Within DFT-PBEsol, the neutral gallium vacancy in NbPt6Ga (P4/mmm, No. 123) (pure-element reservoirs, 32-atom supercell) is found to have a formation enthalpy of 1.91 eV.

Within BEEF-vdW, the neutral tantalum vacancy in Ti2Ta2Co (I4/mmm, No. 139) (pure-element reservoirs, 25-atom supercell) (remark: doubtful: it includes the strain energy of another functional's geometry) is found to have a formation enthalpy of 1.75 eV.

A neutral molybdenum antisite on the tin site in V3Mo3Sn2 (R32, No. 155) (pure-element reservoirs, 32-atom supercell) was studied in DFT-r2SCAN, where its formation enthalpy equals 0.60 eV.

The neutral arsenic vacancy in a sheet of SrGe2As2 (pure-element reservoirs, 35-atom supercell) was studied in DFT-r2SCAN, where its formation enthalpy equals 2.82 eV.

Within DFT (LDA), a neutral Au vacancy (site 4 of 4) in Au4Ga3Sn3 (P3m1) (40-atom cell, from the pure elements) (remark: doubtful: it includes the strain energy of another functional's geometry) is found to have a formation enthalpy of 0.98 eV.

A neutral hydrogen interstitial in Al3BN2P2 (P3m1, No. 156) (pure-element reservoirs, 32-atom supercell) was studied in DFT-r2SCAN, where its formation enthalpy equals 0.67 eV.

Within N12, the neutral lanthanum vacancy (next to 1 La, 12 Ni and 3 Sc) in La3ScNi8 (Cm, No. 8) (pure-element reservoirs, 36-atom supercell) (remark: doubtful: it includes the strain energy of another functional's geometry) is found to have a formation enthalpy of -0.33 eV.

Within SOGGA, a neutral Ge vacancy (next to 1 Ge, 2 Si and 1 Sn) in Sn5Ge3Si4 (P1) (24-atom cell, from the pure elements) (remark: doubtful: it includes the strain energy of another functional's geometry) is found to have a formation enthalpy of 1.37 eV.